compound & system & method & remark & C_Q(¹⁷O) [MHz] \\
\hline
amorphous InGaZnO4 & O atom (bonded to 2 In, 1 Ga and 1 Zn; 2.79 Å from the defect) at an O vacancy (charge 0; the missing O was bonded to 1 In and 2 Zn; nearest metals Zn at 1.9 Å, In at 1.9 Å, Zn at 2.3 Å, Ga at 2.8 Å and Ga at 3.0 Å) & HSE06 on r²SCAN geometries & such values missed their lab check; a learned potential made the glass & -1.80 \\